crystal  space group  system  method  remark  result
ZnAlPS  #160  -  DFT (r2SCAN)  -  hole effective mass (harmonic mean over directions) 0.387 m_e
η-AuSn$_{4}$  #68  ε = +3% along [100], all other strain components zero  DFT (r2SCAN)  -  wavenumber of the lowest-lying optical phonon at the Brillouin zone centre (negative if imaginary) 28.28 cm^-1
In$_{3}$BiTa$_{4}$O$_{16}$  #1  -  DFT (r2SCAN)  -  mean atomic volume 12.5 A^3/atom
ordered Mg$_{0.5}$Zn$_{0.5}$Hf$_{0.5}$Ti$_{0.5}$N$_{2}$  #10  +2.4% equibiaxial strain in (001), other strain components zero  DFT (r2SCAN)  without LO-TO splitting  top zone-centre optical mode 670 cm^-1
Be2SnSiAs4  I-4  +1.6% biaxial strain in the (110) plane, other dimensions held  DFT (PBEsol)  -  wavenumber of the lowest-lying optical phonon at the Brillouin zone centre (negative if imaginary) 92.92 cm^-1
ZrAgPdAu  Pmmm  -  r2SCAN+SOC  -  mean atomic volume 17.9 A^3/atom
Zr$_{2}$AgZn  #123  -  TPSS  -  formation energy from the elements -0.15 eV per atom
La$_{2}$AsS  #123  -  hybrid DFT (HSE06)  doubtful: it includes the strain energy of another functional's geometry  formation energy from the elements -2.12 eV per atom
TiWCu  P4/nmm  +2.4% biaxial strain in the (110) plane  DFT (r2SCAN)  -  λ$_{ep}$ 0.279; electron mean free path at 300 K 8.794 nm
Ta2TiWSi4  Pmm2  -  PET-OMAD-S (machine-learned potential)  -  mean atomic volume 15.0 A^3/atom
BaAgN$_{2}$  #123  -  hybrid DFT (HSE06)  -  calculated band gap 0.00 eV
Sc2SiGeSe6  R3  -4.5% biaxial strain in the (0001) plane  r2SCAN+D3(BJ)  -  mean atomic volume 22.9 A^3/atom